Computed values

In3AlP3As (space group Aem2), +0.5% uniaxial strain along [010]
functional: DFT-PBEsol
hole mass (harmonic mean over directions): 0.161 m_e
energy relative to the unstrained cell: 0.136 meV/atom
uniaxial stress, positive in tension: 0.456 GPa

HfCSi2Te8 (space group P3m1)
functional: PBE+D3(BJ)
density: 3.267 g/cm³
mean distance to the nearest neighbour: 2.413 Å
lattice constant a: 7.443 Å
lattice constant c: 13.43 Å
mean distance from the Hf site to its 4 nearest neighbours: 2.722 Å